First-principles data

At the r²SCAN+D3(BJ)-ATM level, a (001)-oriented Cs2VF4 surface (I4/mmm) (21.9-Å-thick slab) (remark: not the ground state) shows a net magnetic moment of 0.43 μB per atom. At the r²SCAN+SOC level, the (001) surface of Zr6Zn5In (Immm) (6.5 Å film) shows a density of states within about 0.2 eV of the Fermi level of 0.954 states/eV per atom. According to HSE06, Zn replacing Al (site 2 of 3) in Ga2Al3AsSb4 (P1) (substituted fraction x = 1/12) has a calculated widest gap near the Fermi level of 1.030 eV and a calculated gap between filled and empty levels of 0.000 eV. According to r2SCAN, a neutral Sn vacancy (site 1 of 2) in SnSi2Ge3 (Pm) (24-atom cell, from the pure elements) (remark: doubtful: it includes the strain energy of another functional's geometry) has a formation energy of 2.50 eV. At the rMS-RPBEl level, WP2 (C2/m) shows a density of states within about 0.4 eV of the Fermi level of 0.307 states/eV per atom. At the r2SCAN level, a (100)-oriented ordered Ta0.5Nb0.5Mo surface (Cmm2) (9.5-Å-thick slab) shows a mean distance to the nearest neighbour of 2.587 Å, a distance between the film's outermost nuclei of 7.971 Å and a shortest distance between two atoms of 2.492 Å. At the optB88-vdW level, Pt8Ni (I4/mmm) (remark: doubtful: it includes the strain energy of another functional's geometry) shows a formation energy of -0.02 eV per atom. According to r2SCAN, Ca3SiO (Pm-3m) has a longitudinal speed of sound in a polycrystal of 7.335 km/s, a transverse speed of sound in a polycrystal of 4.623 km/s and an elastic Debye temperature of 550.3 K. At the HISS level, a nanosheet of CaPS3 (R-3) (number of layers: 2) shows an electron affinity of 3.51 eV. According to LDA, Mn3PtNi4 (Cmmm) (remark: doubtful: it includes the strain energy of another functional's geometry) has a formation energy of 0.11 eV per atom. At the PET-OMat-S+D3(BJ) (machine-learned potential) level, a (11-20)-oriented A-gadolinium oxide surface (3.7-Å-thick slab) shows a surface energy of 1.35 J/m². According to r2SCAN, CrHfAs2 (P-3m1) has a density of states within about 0.4 eV of the Fermi level of 0.416 states/eV per atom and a largest spin moment on one atom of 3.167 μB. According to r²SCAN+rVV10, Be replacing Mn in CrB-type manganese monoboride (substituted fraction x = 1/12) has a substitution energy of 1.59 eV. At the r2SCAN level, S replacing Te in Sc6CrTe2 (P-62m) (substituted fraction x = 1/6) shows a density of states within about 0.4 eV of the Fermi level of 0.733 states/eV per atom. According to AM05, a (10-10)-oriented ScAuSn surface (P63mc) (11.8-Å-thick slab) has a work function of 4.33 eV. According to PBEsol, ordered HgSe0.5Te0.5 (I-42m) has a volume of 31.7 Å³ per atom.